Simulation summary

We ran r2SCAN, with a whole hole on nitryl fluoride (Cmcm) (element: F, hole: whole) and found that its first inflection point of the F K-edge with a full core hole is 683.9 eV, its position of the first F K-edge XANES peak (full core hole) is 684.3 eV, its cross-section σ at the first fluorine K-edge NEXAFS peak with a full 1s hole is 1.336 Mb and its position of the most intense feature in the fluorine K-edge spectrum calculated with a full 1s hole is 684.3 eV.